Calculated properties

At the PBE level, ordered Ge0.125Si0.875 (Cmm2, no. 35) shows a mean atomic volume of 22 Å³/atom.
According to PBE, Cu5Al (C2/m) has a mean atomic volume of 12 Å³/atom.
At the PBE level, Ge3SSeTe (Cm, no. 8) shows a mean atomic volume of 25 Å³/atom.
At the PBEsol level, ordered Ba0.5Sr0.5Te (P4/mmm, no. 123) shows a mean atomic volume of 39 Å³/atom.
According to r²SCAN, Li2TaSbO6 (R-3, no. 148) has a mean atomic volume of 10 Å³/atom.
According to PBE+D3(BJ), ordered AsSbSeS0.5Te1.5 (P-1, no. 2) has a mean atomic volume of 26 Å³/atom.
According to PET-OMat-S (machine-learned potential), TaWMo2Si8 (Cmm2, no. 35) has a mean atomic volume of 14 Å³/atom.
According to PBE+D3(BJ), ordered BiSbSe0.5Te2.5 (C2/m, no. 12) has a mean atomic volume of 32 Å³/atom.